Calculated properties

Formula & Space group & System & Functional & Remark & Result \\
\hline
PbV$_{3}$O$_{8}$ & Cmmm & - & PBEsol & - & mean atomic volume 10.8 Å^3/atom \\
RuCoNi$_{2}$Si$_{8}$ & Cm & - & r2SCAN & - & average DOS within approximately ±0.4 eV of the Fermi level 0.262 states/eV per atom \\
Mg$_{2}$Sc & P6$_{3}$/mmc & lattice parameters set to Mg$_{2}$Y values & TPSS & - & average DOS within approximately ±0.2 eV of the Fermi level 1.163 states/eV per atom \\
CaFe$_{2}$P$_{2}$ & I4/mmm & lattice parameters set to BaFe$_{2}$P$_{2}$ values & PBEsol & - & average DOS within approximately ±0.2 eV of the Fermi level 0.595 states/eV per atom; direction-averaged Drude plasma frequency 3.083 eV; in-plane Drude plasma frequency 3.418 eV; c-axis unscreened plasma energy 2.269 eV; ρ$_{0λ}$ averaged over transport directions 18.08 10⁻¹⁶ Ω m²; ρ$_{0λ}$ within the basal plane 14.89 10⁻¹⁶ Ω m² \\
Rb2Zr2O5 & P4/mmm & - & SevenNet-0 (machine-learned potential) & - & heat of formation -2.67 eV/atom \\
La$_{8}$Ni$_{5}$B$_{12}$ & C2/m & - & PBE & - & heat of formation -0.13 eV/atom \\
MgZn$_{2}$O$_{3}$ & Imm2 & under uniaxial strain of +2.4% in the [001] direction, other dimensions fixed & PBEsol & without LO-TO splitting & highest Γ-point phonon frequency 514 1/cm \\
KCrSSe & R3m & - & PBE & - & volumetric mass density 3.775 g cm⁻³; average nearest-neighbor distance 2.662 Å; cell length a 3.760 Å; lattice constant c 21.79 Å; average nearest-neighbor distance at the 6-coordinate K site 3.198 Å \\